First-principles data

Within DFT (PBE), the (100) surface of AgCuAu2Sn2 in Immm (8.1 Å film) is found to have a specific surface energy of 0.62 J/m2.
Within SevenNet-0 (machine-learned potential), the (100) surface of rutile GeO2 in P42/mnm (4.5 Å film) is found to have a specific surface energy of 0.73 J/m2.
a (100)-oriented TiNiGe surface in Pnma, No. 62 (film 12.4 angstroms in thickness) was studied in PET-MAD-S 1.6 (machine-learned potential), where its specific surface energy equals 2.41 J/m2.
Within DFT-LDA, a (100)-oriented ordered Cs0.5Na1.5O surface in C2/m, No. 12 (film 13.4 angstroms in thickness) (remark: doubtful: it includes the strain energy of another functional's geometry) is found to have a specific surface energy of 0.35 J/m2.